Computed values

compound  symmetry  functional  density of states at the Fermi energy [per eV per atom]
indium chromium zirconium sulfide (InCrZrS3)  Cmcm  r²SCAN  0.24